r2SCAN+U run on Li2Ni31O32 (Cmmm, #65) finished: heat of formation = -1.24 eV/atom
r2SCAN+rVV10 run on Ag2CdGeS4 (Pna21, #33) finished: heat of formation = -0.43 eV/atom
r²SCAN run on Ca3O20Re5 (I-4, #82) finished: heat of formation = -2.17 eV/atom
r2SCAN+rVV10 run on ordered Hg0.5Zn0.5Te0.25Se0.75 (C2, #5) finished: heat of formation = -0.47 eV/atom
r2SCAN+U run on CrNbMo2O10 (Pmn21) finished: heat of formation = -2.27 eV/atom
r²SCAN run on Pd7Te3 (C2/m, #12) finished: heat of formation = -0.21 eV/atom
r2SCAN+rVV10 run on magnesium tin nitride (P-4m2, #115) finished: heat of formation = -0.53 eV/atom
r2SCANh run on Sr16Au2Zr3Ti11O48 (P1) finished: heat of formation = -3.20 eV/atom
r2SCAN+rVV10 run on H6K2O6Ti (R-3, #148) finished: heat of formation = -1.75 eV/atom
r2SCAN+rVV10 run on AuKSrTe (P4/mmm, #123) finished: heat of formation = -1.05 eV/atom
r²SCAN run on C18Si17SnTa36 (P-6m2, #187) finished: heat of formation = -0.55 eV/atom
HSEsol run on BaMg15Te32Zn16 (F222, #22) finished: heat of formation = -0.79 eV/atom